First-principles data

## AlCu12Sn3 in P-6m2, No. 187
PET-OMat-S (machine-learned potential) results
bulk modulus B: 109 GPa

## AlY, (001) thin film, ~11 Å thick, outermost Al replaced by Ga
PBEsol results
DOS near EF (about ±0.2 eV): 0.843 states/eV per atom

## N3Nb2Ta in Imm2, No. 44, vanadium substitutional on niobium (site 2 of 2), sublattice concentration 1/8
PBEsol results
DOS near EF (about ±0.4 eV): 0.145 states/eV per atom

## Cu4PtRh(110) surface in P4/mmm, No. 123, 7.7 Å thick film
AM05 results
vacuum work function: 4.8 eV

## Ca3InNa3P4 in P63mc, No. 186
HSE06 results
theoretical maximum gap around the Fermi energy: 1.677 eV
theoretical E_LUMO − E_HOMO: 1.677 eV

## Mo3Nb4V2(10-10) surface in P-3m1, No. 164, 15.5 Å thick film
HSE06 results
remark: doubtful: it includes the strain energy of another functional's geometry
surface energy per unit area: 2.9 J m-2

## AgCu2Ni in I4/mmm, No. 139, neutral copper-on-silver antisite, supercell size: 32 atoms
r2SCAN+rVV10 results
DOS near EF (about ±0.4 eV): 0.593 states/eV per atom

## CdO4Rb2Zn2 in C2/m, No. 12
PBEsol0 results
theoretical maximum gap around the Fermi energy: 3.203 eV
theoretical E_LUMO − E_HOMO: 3.203 eV

## O2Sr in Immm, No. 71
PBEsol+D3(BJ) results
remark: doubtful: it includes the strain energy of another functional's geometry
enthalpy of formation: -2.1 eV per atom
experiment: O2Sr (I4/mmm): formation enthalpy -153.6 kcal/mol (298 K)

## CoO4V in C2/m, No. 12
LDA results
theoretical smallest direct gap: 0.507 eV

## Co4Fe3Ga in P4/mmm, No. 123, neutral gallium-on-iron antisite (site 3 of 3), supercell size: 32 atoms
r²SCAN results
average outward relaxation of the first-neighbor shell around the defect: 0.031 Å
greatest distance moved by any host atom: 0.031 Å

## KLaNaO5Ta in P4/nmm, No. 129, molybdenum substitutional on tantalum, sublattice concentration 1/4
HSE06 results
remark: doubtful: two programs disagree under PBEsol
largest single-site spin moment (m_max): 0.523 μ_B

## CaPZn(110) surface in C2/m, No. 12, 7.4 Å thick film
HSE06 results
theoretical smallest direct gap: 0.302 eV

## CdS2TeZn2(11-20) surface in P3m1, No. 156, 8.1 Å thick film
WC results
E_vac − E_VBM: 5.5 eV

## AgAl6NiTi4 in Imm2, No. 44, neutral silver-on-titanium antisite (next to 8 Al, 2 Ni and 2 Ti), supercell size: 24 atoms
HISS results
DOS near EF (about ±0.4 eV): 0.432 states/eV per atom

## CaGa6Pt4 in P-6m2, No. 187, silicon substitutional on gallium (5-fold site), sublattice concentration 1/18
SevenNet-0 (machine-learned potential) results
ΔE_sub: -0.3 eV